Simulation summary

Within Boltzmann transport with scattering in proportion to the density of states (r2SCAN's bands fitted to HSE06's, with spin-orbit coupling), beta-Li3N in P63/mmc (temperature: 600, bands: hse06, doping: 21) is found to have a Seebeck coefficient with 10²¹ holes per cm³ at 600 K, with scattering in proportion to the density of states of 111 μV/K.